| Formula | Symmetry | System | Theory | Remark | Result | lab value |
|---|---|---|---|---|---|---|
| ordered Ge0.25Si0.75 | P-4m2, tetragonal | interstitial Zn atom (Zn_{i}), ordered phase of the alloy | r²SCAN with HSE06 band edges | a charge may not be stable; a lower state may be missing; this method missed its lab check | transition level ε(1+/2+) measured from the VBM 0.16 eV; transition level ε(1+/2+) measured down from the CBM 0.76 eV | - |
| ZrNCl (β form, freestanding monolayer) with Re in place of one Zr atom | - | - | r²SCAN+rVV10+SOC | depends on the cell's size; such values missed their lab check | transition level ε(0/1+) measured from the VBM 1.75 eV; transition level ε(0/1+) measured down from the CBM 0.44 eV; (+1/0) transition level referenced to vacuum -5.19 eV; transition level ε(1−/0) measured from the VBM 2.31 eV; transition level ε(1−/0) measured down from the CBM -0.12 eV; (0/-1) transition level referenced to vacuum -4.64 eV | - |
| 4H-SiC | - | substitutional Be impurity at the C site (Be_{C}), k configuration on the C sublattice, M(q = +3) = 1 μ_B, M(q = +2) = 0 μ_B | hybrid DFT (HSE06) | it has rearranged away from the named sites | transition level ε(2+/3+) measured from the VBM 0.78 eV; transition level ε(2+/3+) measured down from the CBM 2.36 eV | - |
| zinc-blende AlP | F-43m, cubic | substitutional Sn impurity at the P site (Sn_{P}) | DD-RSH-CAM | a charge may not be stable; this method missed its lab check | transition level ε(1+/2+) measured from the VBM 0.21 eV; transition level ε(1+/2+) measured down from the CBM 2.28 eV | - |
| Pb on S's site in free-standing monolayer 2H-MoS2 | - | - | dielectric-dependent range-separated hybrid r²SCAN | such values missed their lab check | transition level ε(1+/2+) measured from the VBM -0.14 eV; transition level ε(1+/2+) measured down from the CBM 2.89 eV; (+2/+1) transition level referenced to vacuum -6.80 eV; transition level ε(0/1+) measured from the VBM 0.78 eV; transition level ε(0/1+) measured down from the CBM 1.97 eV; (+1/0) transition level referenced to vacuum -5.87 eV | - |
| a vacancy of Sn in free-standing monolayer SnO | - | - | rev-vdW-DF2 | such values missed their lab check | transition level ε(0/1+) measured from the VBM 0.04 eV; transition level ε(0/1+) measured down from the CBM 3.01 eV; (+1/0) transition level referenced to vacuum -5.54 eV; transition level ε(1−/0) measured from the VBM 0.81 eV; transition level ε(1−/0) measured down from the CBM 2.24 eV; (0/-1) transition level referenced to vacuum -4.77 eV | - |
| normal spinel MgAl2O4 | - | substitutional Cu impurity at the Al site (Cu_{Al}) | r²SCAN with HSE06 band edges | less sure for a partly filled d or f shell; the carriers may be the host's own; a charge may not be stable; the host's gap may be too narrow; this method missed its lab check | transition level ε(1+/2+) measured from the VBM 0.49 eV; transition level ε(1+/2+) measured down from the CBM 6.69 eV | - |
| c-Si | - | F–C complex (F_{i}–C_{Si}), lowest formation energy configuration for each q | DFT (r2SCAN) | - | transition level ε(1−/1+) measured from the VBM 0.60 eV; pressure coefficient of the (+1/-1) charge transition level with respect to the valence band edge -18 meV/GPa; ∂(E_CBM − ε(+1/-1))/∂P 0 meV/GPa | - |
| InGaZnO4 | P2/m, monoclinic | interstitial F atom (F_{i}), ordered cations, ground-state configuration in each charge state | DFT (r2SCAN) | the same atoms are lower as another defect; one charge would lose its carrier to a band; not checked against measurements | transition level ε(0/1+) measured from the VBM -0.12 eV; pressure coefficient of the (+1/0) charge transition level with respect to the valence band edge -3 meV/GPa; ∂(E_CBM − ε(+1/0))/∂P 22 meV/GPa | - |
| bixbyite In2O3 | - | substitutional Mn impurity at the In site (Mn_{In}), 24d site, 6-fold O coordination, mean distance 2.19 Å | hybrid DFT (HSE06) | a lower state may be missing; less sure for a partly filled d or f shell; the host's gap may be too narrow; this method missed its lab check | transition level ε(0/1+) measured from the VBM 1.52 eV; transition level ε(0/1+) measured down from the CBM 1.09 eV | - |
| Ru on Mo's site in free-standing monolayer 2H-MoSe2 | - | - | dielectric-dependent range-separated hybrid r²SCAN | such values missed their lab check | transition level ε(1−/0) measured from the VBM 2.03 eV; transition level ε(1−/0) measured down from the CBM 0.41 eV; (0/-1) transition level referenced to vacuum -3.96 eV | - |
| cubic Y2O3 | - | interstitial B atom (B_{i}) | G₀W₀@r²SCAN + r²SCAN relaxation energies | a lower state may be missing; the host's gap may be too narrow; not converged with the cell's size; not checked against measurements | transition level ε(0/1+) measured from the VBM 4.95 eV; transition level ε(1−/0) measured from the VBM 5.22 eV | - |
| HfSiO4 | I41/amd | Mo on Si's site | hybrid DFT (HSE06) | less sure for a partly filled d or f shell; the host's gap may be too narrow | transition level ε(1+/2+) measured from the VBM 2.81 eV; transition level ε(1+/2+) measured down from the CBM 4.40 eV; transition level ε(0/1+) measured from the VBM 3.69 eV; transition level ε(0/1+) measured down from the CBM 3.53 eV; transition level ε(1−/0) measured from the VBM 5.14 eV; transition level ε(1−/0) measured down from the CBM 2.07 eV | - |
| Si2N2O | Cmc21, orthorhombic | substitutional Cr impurity at the Si site (Cr_{Si}), lowest formation energy configuration for each q | hybrid DFT (HSE06) | not checked against measurements | transition level ε(2−/1−) measured from the VBM 5.06 eV; pressure coefficient of the (-1/-2) charge transition level with respect to the valence band edge 31 meV/GPa; ∂(E_CBM − ε(-1/-2))/∂P 26 meV/GPa | - |
| ordered Hf0.5Zr0.5O2 | P-1, triclinic | substitutional Bi impurity at the Zr site (Bi_{Zr}), ordered phase of the alloy | G₀W₀@r²SCAN + r²SCAN relaxation energies | spin-orbit coupling matters here, and is left out; the host's gap may be too narrow; not converged with the cell's size; not checked against measurements | transition level ε(1−/1+) measured from the VBM 1.92 eV | - |
| m-HfO2 | - | interstitial Hf (Hf_{i}), spin state with total moment 1 μB for defect charge +1 and 0 μB for defect charge 0, metastable form of the defect at charge +1 | DD-r²SCAN | - | transition level ε(0/1+) measured from the VBM 5.24 eV; transition level ε(0/1+) measured down from the CBM 1.34 eV | - |
| wurtzite CdSe | - | substitutional W impurity at the Cd site (W_{Cd}) | DD-RSH-CAM | spin-orbit coupling matters here, and is left out; less sure for a partly filled d or f shell | transition level ε(1+/2+) measured from the VBM 1.47 eV; transition level ε(1+/2+) measured down from the CBM 0.63 eV | - |
| Au adatom at the Se surface of suspended single-layer Janus 2H-MoSSe | - | - | hybrid DFT (HSE06) | such values missed their lab check | transition level ε(0/1+) measured from the VBM 0.31 eV; transition level ε(0/1+) measured down from the CBM 1.79 eV; (+1/0) transition level referenced to vacuum -5.75 eV; transition level ε(1−/0) measured from the VBM 1.76 eV; transition level ε(1−/0) measured down from the CBM 0.35 eV; (0/-1) transition level referenced to vacuum -4.31 eV | - |
| interstitial Mo in amorphous Zr2Al2O7 | - | average of the lowest-energy sites of the cells | DD-PBE0 on r²SCAN geometries | not checked against measurements; a learned potential made the glass | transition level ε(5+/6+) measured from the VBM 1.40 eV; transition level ε(4+/5+) measured from the VBM 2.01 eV; transition level ε(3+/4+) measured from the VBM 2.89 eV; transition level ε(2+/3+) measured from the VBM 4.23 eV | - |
| C | Fd-3m | N on C's site, in its lowest form at each charge | hybrid DFT (HSE06) | - | transition level ε(0/1+) measured from the VBM 3.50 eV; pressure coefficient of the (+1/0) charge transition level with respect to the valence band edge 11 meV/GPa; ∂(E_CBM − ε(+1/0))/∂P -6 meV/GPa | C (diamond, Fd-3m): defect level below the conduction band 1.7 eV (for N, donor) |
| wurtzite AlN | - | antisite N on the Al sublattice (N_{Al}), lowest formation energy configuration for each q | DD-r²SCAN | not checked against measurements | transition level ε(1+/2+) measured from the VBM 1.67 eV; pressure coefficient of the (+2/+1) charge transition level with respect to the valence band edge 29 meV/GPa; ∂(E_CBM − ε(+2/+1))/∂P 15 meV/GPa | - |
| beta-Ga2O3 | - | substitutional S impurity at the O site (S_{O}), 4i site, CN = 3 (Ga), mean d = 1.91 Å | hybrid DFT (HSE06) | the host's gap may be too narrow | transition level ε(0/2+) measured from the VBM 1.56 eV; transition level ε(0/2+) measured down from the CBM 2.66 eV | - |
| β-MoSi2 | P6222 | Sb on Si's site | DD-RSH-CAM + a hydrogenic model with r²SCAN's band mass | an unsure finite-size correction; this method missed its lab check | transition level ε(0/1+) measured from the VBM 0.36 eV; transition level ε(0/1+) measured down from the CBM 0.00 eV | - |
| monoclinic ZrO2 | - | interstitial K atom (K_{i}) | DD-RSH-CAM | a lower state may be missing; the carriers may be the host's own; this method missed its lab check | transition level ε(0/1+) measured from the VBM 5.53 eV; transition level ε(0/1+) measured down from the CBM 0.76 eV | - |